According to r²SCAN+rVV10, K2Pb2Te3 (C2/c) has a bulk modulus of 23 GPa. At the r²SCAN+rVV10 level, Pd3Se2 (R32) shows a calculated E_gap of 0.00 eV. At the r²SCANh level, Zn8Cu15TlGe8S32 (P-4, No. 81) shows a calculated band gap in the presence of spin-orbit coupling of 1.08 eV, a mass density of 4.49 g/cc and a ΔE vs. competing phases of 43 meV atom⁻¹. At the DFT-HSE06 level, strontium peroxide (SrO2) (Pnma, No. 62) shows a calculated E_gap of 4.58 eV.